DFT results

According to RPBE, interstitial C at the coincidence interface of C54 TiSi2(001) with N-terminated wurtzite AlN(000-1) (one solute atom per 0.79 nm², matched at 4:9 surface cells, rotated by 0.1°, AlN strained by 2.5% and 1.9%, with a the shortest axis and c the longest) (remark: the same calculation in r2SCAN missed its lab check; an idealized interface, with no sites tried inside the AlN; the fracture surfaces are metastable; the conductor would break within itself first; includes a transfer of charge that parted faces wouldn't have) has a Δ(2γ_int) per solute atom in the Rice-Wang model, solute on the AlN fracture surface (negative = embrittling) of -1.24 eV.

At the r2SCAN level, a Ga atom (with a share of the trapped electrons; neighbours O at 1.86, 1.90 and 1.99 Å; nearest metal Ga at 2.41 Å; 3.02 Å from the defect) at interstitial H (charge -1; as a hydroxyl; nearest metals Ga at 2.6 Å, Ga at 2.7 Å, Ga at 2.8 Å, Ga at 2.9 Å and Ga at 3.0 Å) in amorphous ternary oxide containing indium and gallium in a mole ratio of 1 to 5 (remark: such values missed their lab check; a learned potential made the glass; metals trap two of the electrons, and in HSE06 such forms are almost never as stable as charge +1; includes a lasting rearrangement of the glass) shows a C_Q(⁷¹Ga) of -25.8 MHz and a ηQ of 0.81.

According to r2SCAN, V_In near the In0.5Ga0.5As/InP(001) interface, with the In0.5Ga0.5As pseudomorphic (8.1 Å into the In0.5Ga0.5As from interface 1, at a site bonded to 4 As, Fermi level at the VBM of In0.5Ga0.5As, against tetragonal In) (remark: one site in one model; not checked against measurements) has an E_f (q = -1) of 3.54 eV, an E_f (q = -2) of 3.73 eV and an E_f (q = -3) of 4.13 eV.

According to HISS, a Ge vacancy near the SiO2/strained Si0.5Ge0.5(001) interface (in-plane lattice parameter of Si) (4.9 Å into Si0.5Ge0.5 from interface 2, local environment 2 Ge + 2 Si) (remark: one site in one model; shallow levels aren't counted; a nearby site is lower; a lower state of another sort isn't counted; the defect moves or rebonds away from this site) has a lowest-energy charge state with the Fermi level at the Si0.5Ge0.5 valence band edge of 1 e and a q (EF at Si0.5Ge0.5 CBM) of -2 e.